DFT results

Calculations on ZnPb (space group P4/mmm, tetragonal) with DFT-PBE (remark: doubtful: the cell and its end members may not have kept one structure) yield an enthalpy of mixing ΔH_mix with respect to pure Fm-3m lead and Fm-3m zinc of 151.0 meV/atom.

With MACE-MPA-0 (machine-learned potential), we obtain for ZnPb3 (space group Pm-3m, cubic) (remark: doubtful: the cell and its end members may not have kept one structure) an enthalpy of mixing ΔH_mix with respect to pure Fm-3m lead and Fm-3m zinc of 122.7 meV/atom.